* V2WMo2 (space group R-3m, No. 166): SevenNet-l3i5 (machine-learned potential) (remark: without LO-TO splitting) highest zone-center phonon 223 cm⁻¹